CaMn₂Si₂N [I4/mmm] was studied in MS-PBEl (remark: not the ground state), where its DOS within ~0.2 eV of E_F equals 0.608 states/eV per atom, its near-E_F spin polarization equals -31.72 % and its largest single-site spin moment (m_max) equals 2.413 μB.

Within DFT (r2SCAN), LaMo₂Si₂C [P4/mmm] is found to have a DOS within ~0.2 eV of E_F of 0.446 states/eV per atom.